DFT results

[DFT (r2SCAN)] monoclinic CaBe₂Te₃ in Cc, #9: lattice thermal conductivity in its best direction at 300 K by the Boltzmann equation in r2SCAN = 2.99 W/(m K)
[DFT (r2SCAN)] cubic Dy₃Cu₃Sb₄ in I-43d, #220: lattice thermal conductivity in its best direction at 300 K by the Boltzmann equation in r2SCAN = 2.13 W/(m K)
[DFT (r2SCAN)] tetragonal MgZnSnO₄ in P4₁22, #91, temperature: 300, grain: 20: lattice thermal conductivity in its best direction at 300 K by the Boltzmann equation in r2SCAN = 16.01 W/(m K), mean lattice thermal conductivity with one isotope of each element at 300 K by the Boltzmann equation in r2SCAN = 15.21 W/(m K), share of the heat-carrying phonons' scattering that is by four-phonon collisions at 300 K by the Boltzmann equation in r2SCAN = 3.0 %, free path beyond which half of the heat is carried at 300 K by the Boltzmann equation in r2SCAN = 174.8 nm, lattice thermal conductivity along a at 300 K by the Boltzmann equation in r2SCAN = 14.31 W/(m K), lattice thermal conductivity along b at 300 K by the Boltzmann equation in r2SCAN = 14.31 W/(m K)
[r²SCAN+rVV10] monoclinic Zn₂Sn₂Sb₃As in C2, #5: lattice thermal conductivity in its best direction at 300 K by the Boltzmann equation in r2SCAN = 11.06 W/(m K), rise in the lattice thermal conductivity in r2SCAN with dispersion forces at 300 K with one isotope of each element = 1.85 %